Computed values

## α-cristobalite SiO2(101) with 4.9 single silanols per nm², band of the rock of CH3 bonded to N (the 3rd highest in wavenumber of 5 such; 2 modes per cell) at the reacting site after the step O-H* + SiMe2(NMe2)2 → O-SiMe(NMe2)2* + CH4, 1.6 nm² cell
PBEsol results
remark: not checked against measurements; the product may have lower forms
infrared intensity (per cell, field normal to the surface): 1.4 km/mol

## clean (2 × 1) Si(001) surface, band of the scissor of NH2 bonded to Si (one mode per cell) at the reacting site after the step NH3(g) → NH2* + H* (at the two atoms of one dimer (bare Si and bare Si)), cell area 2.4 nm²
r2SCAN+rVV10 results
remark: not checked against measurements; this method's intensities are noisy on Si and Ge, and weak ones by twofold or more; the product may have lower forms
infrared intensity (per cell, field normal to the surface): 57 km/mol

## 2×1-reconstructed (100) face of germanium with one hydrogen atom chemisorbed on every dimer atom, band of the rock of CH3 bonded to N (the highest in wavenumber of 3 such; one mode per cell) at the reacting site after the step Ge-H* + SiMe3(NMe2) → Ge-NMe2* + SiHMe3, cell area 1.3 nm²
rev-vdW-DF2 results
remark: not checked against measurements; the product may have lower forms
infrared intensity (per cell, field normal to the surface): 0.8 km/mol

## hydroxylated α-Al2O3(0001), with 15.3 bridging OH per nm², band of the bend of OH bonded to two Al (the highest in wavenumber of 3 such; 3 modes per cell) at the reacting site before the step O-H* + SiMe3(NMe2) → O-SiMe3* + HNMe2, 1.4 nm² cell
rev-vdW-DF2 results
remark: not checked against measurements
infrared intensity (per cell, field normal to the surface): 25 km/mol

## β-Si3N4(0001) with surface densities of 6.0 nm⁻² for NH2 and 6.0 nm⁻² for NH, band of the torsion of CH3 bonded to N (mixed with the rock of CH3 bonded to N; the higher in wavenumber of 2 such; 2 modes per cell) at the reacting site after the step N-H* + HfCp(NMe2)3 → N-Hf(C5H5)(NMe2)2* + HNMe2, cell area 1.5 nm²
PBEsol results
remark: not checked against measurements; the product may have lower forms; less sure, as it couples to atoms that were held; rough, from few k-points
infrared intensity (per cell, summed over both in-plane directions): 42 km/mol

## NH2/H-terminated AlN(10-10) (one NH2 on each surface Al, one H on each surface N), band of the rock of NH2 bonded to Al (mixed with the wag of NH2 bonded to Al; bend of NH bonded to Al and Hf; the lower in wavenumber of 2 such; one mode per cell) at the reacting site after the step N-H* + Hf(NMe2)4 → N-Hf(NMe2)3* + HNMe2, cell area 0.9 nm²
r2SCAN+rVV10 results
remark: not checked against measurements; noisy force constants; the product may have lower forms; less sure, as it couples to atoms that were held
infrared intensity (per cell, field normal to the surface): 0.3 km/mol

## hydroxyl-terminated monoclinic HfO2(-111) with 2.3 terminal and 2.3 bridged OH per nm², band of the O-H stretch of hydrogen-bonded OH bonded to two Hf (one mode per cell) at the reacting site after the step O-H* + SiMe2(NMe2)2 → O-SiMe2(NMe2)* + HNMe2, cell area 1.3 nm²
rev-vdW-DF2 results
remark: not checked against measurements; the product may have lower forms
infrared intensity (per cell, field normal to the surface): 27 km/mol